When the band of the Si-O stretch of OH bonded to Ru and Si (mixed with the motion of the slab's own bonds; bend of CH bonded to two C and Ru; one mode per cell) at the reacting site after the step O-H* + Ru(EtCp)(dmpd) → O-Ru(EtCp)* + Hdmpd (dmpd = 2,4-dimethylpentadienyl) on α-cristobalite SiO2(101) surface with 4.9 single silanol groups per nm² (1.6 nm² supercell) is calculated with rev-vdW-DF2 (remark: such values missed their lab check in r2SCAN+rVV10; the product may have lower forms), the ω_harm is 821 cm⁻¹.
We ran PBEsol at r2SCAN's lattice on substitutional beryllium (Be_Si) in diamond cubic Si (charge -1, C3v but nearly Td symmetry, local vibrational mode: the highest of 2, mainly a stretch of Si-Be, degenerate) and found that its harmonic mode frequency ω at a supercell size of 64 sites is 578 cm⁻¹.
When the band of the skeletal bend at C bonded to C and three F (mixed with the skeletal bend at Hf bonded to seven O; skeletal bend at C bonded to C and two O; the 4th highest in wavenumber of 4 such; one mode per cell) at the reacting site after the step OH* + CF3COOH → O2CCF3* + H2O on hydroxylated m-HfO2(-111) surface (OH coverage: 2.3 nm⁻² terminal, 2.3 nm⁻² bridging) (1.3 nm² supercell) is calculated with r2SCAN+rVV10 (remark: such values missed their lab check in r2SCAN+rVV10; the product may have lower forms), the ω_harm is 330 cm⁻¹ and the harmonic frequency ω of the deuterated analog (D for H) is 330 cm⁻¹.
We ran r2SCAN on hydrogen in an interstitial position paired with oxygen in an interstitial position (H_i–O_i) in 4H-SiC (4H polytype, charge +1, Cs symmetry, local vibrational mode: the 2nd highest of 7, a bend or wag of H across its bond to C) and found that its harmonic vibrational wavenumber is 1539 cm⁻¹, its harmonic vibrational frequency with ¹⁸O substituted for ¹⁶O at the defect O atom is 1535 cm⁻¹ and its harmonic vibrational frequency with carbon-13 substituted for carbon-12 at a neighbouring site 1.09 Å from the defect's hydrogen atom is 1537 cm⁻¹.
When the band of the N-C stretch of CH3 bonded to N (mixed with the rock of CH3 bonded to C; the higher in wavenumber of 2 such; one mode per cell) at the reacting site after the step Hf(NEtMe)4 → Hf(NEtMe)3* + NEtMe* on bare β-Si3N4(0001) (1.5 nm² cell) is calculated with PBEsol (remark: such values missed their lab check in r2SCAN+rVV10; the product may have lower forms), the ω_harm is 1016 cm⁻¹.